a-InGaZnO<sub>4</sub> obtained at a quenching rate of 270 K ps⁻¹, Zn atom (neighbours O at 1.88, 1.92, 1.98 and 2.11 Å; nearest metal Zn at 3.00 Å), defect-free, melt-quenched sample 7
functional: r2SCAN meta-GGA
remark: not checked against measurements; a learned potential made the glass
initial-state Zn 1s binding-energy shift (relative to its element's mean in the defect-free film): 0.03 eV